{"compound": "Ca2PdGa3", "space_group": "Cm, no. 8", "method": "r2SCAN", "imaginary part of the dielectric constant due to interband transitions at 3 eV": 10, "imaginary part of the dielectric constant due to interband transitions at 5 eV": 5.4}
{"compound": "Ba3In2Se6", "space_group": "C2/c", "method": "r2SCAN+rVV10", "E(VB) − E(VB−1) [eV]": 0.06}